First-principles data

Q: What does SG4 give for a neutral Se-site vacancy in a sheet of TeSe2 (36-atom supercell) (remark: doubtful: the cells may differ in a second way, such as a distortion that only some of them made, so their differences needn't come from the stated change)?
A: The electron affinity is 4.5 eV.

Task: estimate the HSE06 result for a substitutional Nb impurity at the Hf site in orthorhombic HfZrN2 in Pmmn (site fraction 1/8) (remark: doubtful: it includes the strain energy of another functional's geometry).
Answer: substitution energy 1.2 eV

Task: estimate the PBEsol result for a neutral Fr-site vacancy in monoclinic FrAsSe3 in P21 (30-atom supercell) (remark: doubtful: the moment doesn't fit the electron count, so bands are partly filled on this k-mesh).
Answer: net spin moment of the cell 0.662 μB and largest spin moment on one atom 0.053 μB

Task: estimate the PBEsol result for trigonal CaSnTeO6 in P312.
Answer: volume 13 Å³/atom

Q: What does PBEsol give for the (100) surface of Ta2Mo in C2/m (8.0 Å film)?
A: The work function is 4.0 eV.

Q: What does LDA give for trigonal Cd5ZnSe6 (10-10) in P31m (6.4 Å slab)?
A: The ionization potential is 6.0 eV.

Task: estimate the PBEsol result for Nb substituting for Cu in Sr2CuO3 in Immm (1 in 5).
Answer: density of states within about 0.4 eV of the Fermi level 0.184 states/eV per atom

Task: estimate the r2SCAN result for hexagonal La3Co3Sb in P63/m.
Answer: density of states within about 0.4 eV of the Fermi level 0.954 states/eV per atom, spin polarisation near the Fermi level -44.51 % and largest spin moment on one atom 1.675 μB